First-principles data

CrCdInF6 (space group P312) | r2SCAN | formation energy -2.6 eV/atom
cubic Ba2BiTaO6 (space group Fm-3m) | HSE06 | lowest optical-branch frequency at the BZ center (negative for an imaginary mode) -130.2 cm^-1
NbPd2 (space group #71) | r2SCAN | S-wave velocity of the polycrystalline material 2.725 km s⁻¹ | elastic Debye temperature θ_D 364.1 K
Al3GaC2O2 (space group #42), +1.6% axial strain in the [010] direction | LDA | atomic volume 11 A^3/atom
ordered PbSe0.2Te0.8 (space group #12) | HSE06 | atomic volume 33 A^3/atom
MgZrIrNi (space group #216) | PBEsol | atomic volume 16 A^3/atom
Co3RuGeSi3 (space group #146) | PET-OMat-S (machine-learned potential) | lowest optical-branch frequency at the BZ center (negative for an imaginary mode) 143.9 cm^-1
Ca4PbTe5 (space group #139) | WC | directionally averaged hole effective mass (harmonic mean) 0.175 mₑ